First-principles data

Task: estimate the r2SCAN result for VCrSi<sub>4</sub> (P2, no. 3).
Answer: first-step mass gain due to Al uptake 37.6 %

Task: estimate the r2SCAN result for L21 ScCu<sub>2</sub>In.
Answer: first-step mass gain due to Al uptake 4.1 %

Q: What does r2SCAN give for Pt3Al (Pm-3m)?
A: The first-step mass gain due to Al uptake is 2.2 %.

Q: What does r2SCAN give for ZrCu<sub>2</sub>Al<sub>5</sub> (I4/mmm, no. 139)?
A: The first-step mass gain due to Al uptake is 15.3 %.

Q: What does r2SCAN give for Y<sub>5</sub>Pu<sub>3</sub>Se<sub>8</sub> (R-3m, no. 166)?
A: The first-step mass gain due to Al uptake is 1.2 %.

Task: estimate the r2SCAN result for orthorhombic Y2MnC4 (Ibam).
Answer: first-step mass gain due to Al uptake 5.8 %

Q: What does r2SCAN give for Ti<sub>4</sub>GeN<sub>3</sub> (P6<sub>3</sub>/mmc, no. 194)?
A: The first-step mass gain due to Al uptake is 3.5 %.